Computed values

We ran r²SCAN+rVV10 on Al substituting for Ni at the coincidence interface of NiAl(110) with two sheets of graphene (most stable site, one antisite atom per 1.04 nm², matched at 9:20 surface cells, rotated by 30°, graphene strained by 0.8% and -1.2%) (remark: an idealized interface, with no sites tried inside the graphene) and found that its distance from the Al antisite atom to the nearest other Al atom is 2.64 Å, its nearest-neighbour Al-Ni distance of the antisite atom is 2.70 Å, its nearest-neighbour Al-C distance of the antisite atom is 3.35 Å, its AIM charge of the Al antisite is 0.18 e and its volume of the Voronoi cell centred on the Al antisite atom is 18.0 Å³.